Computed values

Compound, System, Functional, Remark, Result
rutile GeO2 (P42/mnm) with Mo on 2.08% of the Ge sites (7.5×10²⁰ cm⁻³), "periodic array of neutral dopants, at the undoped r2SCAN lattice, no spin-orbit coupling", LAK on r²SCAN geometries, not checked against measurements, "second-lowest minority-spin Mo d conduction-band level, mean energy above the VBM 4.43 eV; lowest energy of the second-lowest minority-spin Mo-d-like band in the conduction band above the valence band maximum 4.38 eV; top of the second-lowest minority-channel Mo d-like state in the conduction band above the VB edge 4.48 eV; occupancy of the second-lowest spin-minority Mo d band inside the conduction band 0.0 %; molybdenum fraction of the second-lowest minority-spin Mo d-derived level in the conduction band 64 %"
conversion of adsorbed Ir(acac)(CO)2 into Ir(CH3C(O)CC(CH3)O)(CO)2* and H* on Ir(211) pre-covered with 6.6 CH3 species nm⁻², "1.82 nm² cell, acac: acetylacetonate", r²SCAN+rVV10//rev-vdW-DF2, the same calculation in rev-vdW-DF2 missed its lab check on clean surfaces' barriers, "reaction barrier measured from the adsorbed reactant 0.05 eV; apparent activation barrier, referenced to the gas-phase reactant -2.14 eV; transition-state destabilisation relative to the clean surface, both energies referenced to the gas (positive = less stable) 1.85 eV"
baddeleyite (O2Zr), "La_Zr-C_O complex, charge +3, on the O site with 3 Zr at 2.05 to 2.16 Å, atom: Zr with 6 O at 2.09 to 2.22 Å and 1 C at 2.47 Å, 2.3 Å from the defect", r2SCAN, -, Zr Bader charge q (ground state) 2.60 e; defect-induced change in the Bader charge on zirconium -0.06 e
"gallium zinc oxide (amorphous, 5 Ga per 1 Zn)", "O atom (bonded to 3 Ga and 1 Zn; 3.99 Å from the defect) at an O vacancy holding two H (charge +2; as one H on metal and a hydroxyl; the missing O was bonded to 2 Ga and 1 Zn; nearest metals Ga at 1.8 Å, Ga at 2.1 Å, Zn at 2.5 Å, Ga at 2.9 Å and Ga at 3.1 Å)", r2SCAN, "not checked against measurements; a learned potential made the glass; without the cell's charged background, about 0.2 eV higher per unit of positive charge; with the core hole its sign may differ", "initial-state O 1s core-level shift (CLS) from the mean O binding energy in the defect-free film 0.90 eV; O 1s BE shift (initial state only, same atom, defective minus pristine) 0.28 eV"
F-terminated m-HfO2(-111) (18.3 F nm⁻²), "surface Hf atom (bonded to 7 O and F; 5.5 Å below the adsorbate-free surface's top heavy atom) beside intact adsorbed AlMe3, coverage = 0.76/nm2", PBEsol ΔSCF on r²SCAN+rVV10 geometries, "its lab check passed, but had no case like this; the surface is metastable, as it has a lower form; partly dissociated, with a bond stretched by over 18%; its calibration, in a metal, may not carry over; at best metastable, as a reacted form is lower; a bond of the surface opens; less sure for a transition metal in a compound", "Hf 4f7/2 core ionization energy (relative to the vacuum level of the surface with no adsorbate, calibrated using one experimental peak) 23.32 eV"
elementary step Si3H8* → SiH3SiHSiH3* + H* on the Cp-precovered (4.0 per nm²) Si-terminated CoSi2(111) surface, slab area 1.49 × 10⁻¹⁴ cm² per cell, harmonic transition-state theory on RPBE//rev-vdW-DF2, "the layer has a lower arrangement that the search missed; the barrier may be too high, as the path starts above the reactants' lowest state; the reactant is unbound in this method, so this means little", log10(kf/s⁻¹) at 200 °C -10.2; log10(kf/s⁻¹) at 300 °C -6.5; log10(kf/s⁻¹) at 400 °C -3.8
gaseous W(CO)4(CNMe), name: tetracarbonyl(methyl isocyanide)tungsten, binary-encounter-Bethe (BEB) theory on G0W0 levels//ωB97X-D3(BJ), not checked against measurements, ⟨σ_ion v⟩ for Maxwellian electrons at kT_e = 2 eV 1.8e-15 m³/s; ⟨σ_ion v⟩ for Maxwellian electrons at kT_e = 3 eV 9.1e-15 m³/s; ⟨σ_ion v⟩ for Maxwellian electrons at kT_e = 5 eV 4.3e-14 m³/s; ⟨σ_ion v⟩ for Maxwellian electrons at kT_e = 10 eV 1.9e-13 m³/s
WOCl4 adsorbed on Si-terminated tetragonal WSi2(112) precovered with 14.5 Si per nm², 1.24 nm² cell, optB88-vdW//rev-vdW-DF2, the same calculation in rev-vdW-DF2 missed its lab check on clean surfaces; the surface itself rearranges; the layer rearranges into a lower form than its reference; an adsorbed state may be short-lived; the search may have missed a lower arrangement of the layer; the clean surface was searched harder than the layer, adsorption energy difference from the bare surface (positive if weaker) 0.48 eV
hexagonal BN, "Be_B-Al_B complex, at the measured lattice, charge 0, spin 1/2, about C1 symmetry, nucleus: N with 3 B at 1.43 to 1.47 Å, 2.4 Å from the atom with the most spin", HSE06, -, principal component of A(¹⁴N) with the smallest absolute value 2.13 MHz; intermediate-magnitude principal value of the ¹⁴N hyperfine tensor 2.53 MHz; largest-magnitude principal value of the ¹⁴N hyperfine tensor 10.3 MHz; part of the ¹⁴N hyperfine constant a_iso due to core-electron spin polarization -2.54 MHz
"GaN(10-10), with one F on each top Ga and one H on each top N", "etch step *Ga + *NH + HF(g) + HF(g) → *Ga-F + *NH-H + HF(g) (HF splitting its H-F bond over Ga and NH, with a second HF as the proton's relay), 0.99 nm² cell", r²SCAN+rVV10, the saddle covers only a later part of the step; charges from the smooth valence density, Bader effective charge of the reacting Ga atom at the reaction's saddle point 1.83 e; Bader effective charge of the reacting N atom at the reaction's saddle point -1.57 e
Cl-terminated Si(100)-(2×1) (one Cl per dimer atom), "one impact of a neutral 50 eV Ar atom, incident at 55° from the normal, on a line that passes 0.91 Å from Cl 1.9 Å above the top and 1.65 Å from Si 1.2 Å below the top, slab at 0 K, at the moment of the greatest force on the projectile", RPBE on r²SCAN geometries, "not checked against measurements; one trajectory, not a mean", PE vs. resting slab + distant projectile 17.28 eV
"substrate-free Hf0.5Zr0.5O2 film with a thickness of 6 cation layers, cut parallel to the (111) plane of the polar Pca21 crystal", "polar axis c, Hf and Zr in alternate planes, with 1 × (OH⁻ added on the positive face and H⁺ added on the negative face), doped with 1 Ge for Hf per 45 Å² cell, dopants in the outermost cation layer at the polarization's negative face", r²SCAN on r²SCAN+rVV10 geometries, not checked against measurements; includes a lasting rearrangement of the host; sensitive to the arrangement of H, change in vacuum-level offset upon doping (positive-polarization face minus negative-polarization face) -0.05 eV